Calculated properties

compound, space group, theory, result
WFr2OCl5, I4mm, r²SCAN+U+rVV10, m* of holes parallel to the (001) plane 10 m_0; c-axis hole effective mass 6.3 m_0
PdSeS, P212121, r²SCAN+rVV10, "c-axis hole effective mass 0.29 m_0; hole eff. mass (b direction) 1.6 m_0; m*h,a 2.4 m_0"
Tl2TeI6, P21/c, r²SCAN+rVV10, effective mass of holes at 14° to the ab-plane normal 0.91 m_0; hole eff. mass (b direction) 1.4 m_0; hole effective mass at 14 degrees from the crystallographic a direction 2.8 m_0
Au4AtCl3, Cmm2, r²SCAN+rVV10, "m*h,a 0.35 m_0; hole eff. mass (b direction) 0.56 m_0; c-axis hole effective mass 18 m_0"
VAgTeO6, P-31c, DFT (r2SCAN), m* of holes parallel to the (001) plane 1.7 m_0; c-axis hole effective mass 1.2 m_0
CuC2N8·H2O, C2/c, DFT (r2SCAN), valence-band hole effective mass at an angle of 15° to c 6.0 m_0; hole eff. mass (b direction) 7.1 m_0; hole effective mass at 15° from the a* axis 12 m_0
TlRbBr2, P4/mmm, r²SCAN+rVV10, m* of holes parallel to the (001) plane 0.47 m_0; c-axis hole effective mass 0.53 m_0
RbSm2CuSe4, Cmcm, r²SCAN+rVV10, "m*h,a 0.39 m_0; c-axis hole effective mass 1.2 m_0; hole eff. mass (b direction) 2.4 m_0"
C16H12N4O4Zn, C2/c, r²SCAN+rVV10, hole effective mass at 9° from the a* axis 2.2 m_0; valence-band hole effective mass at an angle of 9° to c 8.5 m_0; hole eff. mass (b direction) 26 m_0
nchwaningite (Mn2SiO3(OH)2·H2O), -, r²SCAN+U+rVV10, "c-axis hole effective mass 25 m_0; m*h,a 40 m_0"
V2Mn3Ca2Ba7O20, R-3m, r²SCAN+U, m* of holes parallel to the (001) plane 1.9 m_0
SnBaGe3O9, P-6c2, DFT (r2SCAN), m* of holes parallel to the (001) plane 11 m_0; c-axis hole effective mass 2.3 m_0